Ti(0001) deposited on TaSi₂(0001) by r²SCAN+rVV10 -> interfacial separation 2.14 Å
TiAl on GaSb(001) by r²SCAN with HSE06 band edges (remark: this method failed a lab check: a barrier's change between two contacts on one III–V crystal; this method failed a lab check: a barrier's change between two nitrides or other such compounds on Si or Ge) -> electron Schottky barrier 0.28 eV, hole Schottky barrier 0.26 eV
V2Ga5 on 4H-SiC(0001) by r²SCAN with HSE06 band edges (remark: this method failed its lab check) -> electron Schottky barrier 1.35 eV, hole Schottky barrier 1.78 eV
AgTaO₃/BaSn₀.₂₅Ge₀.₇₅O₃ heterojunction, pseudomorphic on BaSn₀.₂₅Ge₀.₇₅O₃(001) by a dielectric-dependent hybrid + spin-orbit coupling (remark: this method failed a lab check: barrier for electrons) -> conduction band step from AgTaO₃ to BaSn₀.₂₅Ge₀.₇₅O₃ -2.129 eV